[r2SCAN molecular dynamics] bare Si(100), with buckled dimers (p(2×2)), one impact of a neutral 50 eV Kr atom, incident along the normal, aimed at a point 0.1 Å from the highest Si atom, on a line that passes 0.10 Å from Si at the top and 1.82 Å from Si 1.4 Å below the top, slab at 0 K, depths below the host's highest atom, negative above it (remark: one trajectory, not a mean): kinetic energy of the projectile (at 36.1 fs) = 12.90 eV, kinetic energy of the projectile (at 49.1 fs) = 9.46 eV, kinetic energy of the projectile (at 118.4 fs) = 1.95 eV, kinetic energy of the projectile (at 241.8 fs) = 0.93 eV, kinetic energy of the projectile (at 367.8 fs) = 0.18 eV, kinetic energy of the projectile (at 535.8 fs) = 0.24 eV
[r2SCAN molecular dynamics] clean TiN(100) surface, one impact of a neutral 50 eV Ar atom, incident at 75° from the normal, on a line that passes 1.24 Å from N at the top and 1.97 Å from Ti 0.2 Å below the top, slab at 0 K, depths below the host's highest atom, negative above it (remark: one trajectory, not a mean): kinetic energy of the projectile (at 153.2 fs) = 43.76 eV
[r2SCAN molecular dynamics] isolated graphene monolayer, one impact of a neutral 25 eV Ar atom, incident along the normal, aimed at a point 0.1 Å from the middle of the widest gap between the top atoms, on a line that passes 1.32 Å from C at the top and 1.36 Å from C at the top, slab at 0 K, depths below the host's highest atom, negative above it (remark: one trajectory, not a mean): kinetic energy of the projectile (at 1.2 fs) = 25.02 eV, kinetic energy of the projectile (at 7.1 fs) = 24.55 eV, kinetic energy of the projectile (at 13.2 fs) = 21.21 eV, kinetic energy of the projectile (at 20.4 fs) = 9.59 eV, kinetic energy of the projectile (at 22.3 fs) = 6.49 eV, kinetic energy of the projectile (at 48 fs) = 1.47 eV
[r2SCAN molecular dynamics] monolayer of WSe2, one impact of a neutral 15 eV Ar atom, incident along the normal, on a line that passes 0.51 Å from Se at the top and 1.48 Å from W 1.7 Å below the top, slab at 0 K, depths below the host's highest atom, negative above it (remark: one trajectory, not a mean): kinetic energy of the projectile (at 56.8 fs) = 3.73 eV, kinetic energy of the projectile (at 71.9 fs) = 4.02 eV, kinetic energy of the projectile (at 86.4 fs) = 4.35 eV, kinetic energy of the projectile (at 100.4 fs) = 4.48 eV, kinetic energy of the projectile (at 114.4 fs) = 4.51 eV
[r2SCAN molecular dynamics] reconstructed β-Si3N4(0001) surface, free of adsorbates, one impact of a neutral 25 eV Ne atom, incident along the normal, on a line that passes 1.78 Å from N 0.8 Å below the top and 0.46 Å from Si 1.9 Å below the top, slab at 0 K, depths below the host's highest atom, negative above it (remark: one trajectory, not a mean): kinetic energy of the projectile (at 0.8 fs) = 25.02 eV, kinetic energy of the projectile (at 5 fs) = 24.77 eV, kinetic energy of the projectile (at 9.3 fs) = 23.51 eV, kinetic energy of the projectile (at 13.6 fs) = 19.23 eV, kinetic energy of the projectile (at 18.3 fs) = 6.50 eV, kinetic energy of the projectile (at 20.5 fs) = 3.67 eV
[r2SCAN molecular dynamics] Ge(100)-2×1 fully covered by Cl-Ge-Ge-Cl dimers, one impact of a neutral 25 eV Ar atom, incident along the normal, aimed at a point 0.1 Å from the highest Ge atom, on a line that passes 0.70 Å from Cl 2.0 Å above the top and 0.10 Å from Ge at the top, slab at 0 K, depths below the host's highest atom, negative above it (remark: one trajectory, not a mean): kinetic energy of the projectile (at 1.2 fs) = 25.01 eV, kinetic energy of the projectile (at 7.1 fs) = 24.94 eV, kinetic energy of the projectile (at 13 fs) = 24.04 eV, kinetic energy of the projectile (at 19.3 fs) = 18.65 eV, kinetic energy of the projectile (at 25.5 fs) = 8.60 eV, kinetic energy of the projectile (at 29.5 fs) = 5.49 eV
[r2SCAN molecular dynamics] Mo(110), with half a layer of O in threefold hollows (2×1), one impact of a neutral 15 eV Ar atom, incident along the normal, aimed at a point 0.1 Å from the highest Mo atom, on a line that passes 1.77 Å from O 1.1 Å above the top and 1.78 Å from O 1.1 Å above the top, slab at 0 K, depths below the host's highest atom, negative above it (remark: one trajectory, not a mean): kinetic energy of the projectile (at 1.3 fs) = 15.03 eV, kinetic energy of the projectile (at 8.9 fs) = 14.94 eV, kinetic energy of the projectile (at 16.6 fs) = 14.36 eV, kinetic energy of the projectile (at 24.7 fs) = 11.84 eV, kinetic energy of the projectile (at 36.3 fs) = 1.72 eV, kinetic energy of the projectile (at 51.4 fs) = 4.77 eV
[r2SCAN molecular dynamics] bare monoclinic HfO2(-111), one impact of a neutral 50 eV Xe atom, incident along the normal, aimed at a point 0.1 Å from the highest Hf atom, on a line that passes 1.69 Å from O at the top and 0.10 Å from Hf 0.9 Å below the top, slab at 0 K, depths below the host's highest atom, negative above it (remark: one trajectory, not a mean): kinetic energy of the projectile (at 45.4 fs) = 0.62 eV, kinetic energy of the projectile (at 81.2 fs) = 3.06 eV, kinetic energy of the projectile (at 110.9 fs) = 3.30 eV, kinetic energy of the projectile (at 139.2 fs) = 3.37 eV, kinetic energy of the projectile (at 167.8 fs) = 3.36 eV
[r2SCAN molecular dynamics] monolayer of MoS2, one impact of a neutral 25 eV F atom, incident along the normal, on a line that passes 1.44 Å from S at the top and 1.89 Å from S at the top, slab at 0 K, depths below the host's highest atom, negative above it (remark: one trajectory, not a mean): kinetic energy of the projectile (at 25.6 fs) = 17.26 eV, kinetic energy of the projectile (at 34.8 fs) = 16.83 eV, kinetic energy of the projectile (at 45.3 fs) = 13.60 eV, kinetic energy of the projectile (at 60.6 fs) = 15.28 eV, kinetic energy of the projectile (at 70.8 fs) = 14.86 eV
[r2SCAN molecular dynamics] hydroxylated α-cristobalite SiO2(101) surface (4.9 ≡Si–OH per nm²) with HCl added at 4.9 per nm², one impact of a neutral 25 eV Ar atom, incident along the normal, aimed at a point 0.1 Å from the highest Si atom, on a line that passes 1.42 Å from Cl 2.3 Å above the top and 0.07 Å from H 0.8 Å above the top, slab at 0 K, at the moment of the greatest force on the projectile (remark: the total energy wasn't well conserved; one trajectory, not a mean): kinetic energy of the projectile = 17.33 eV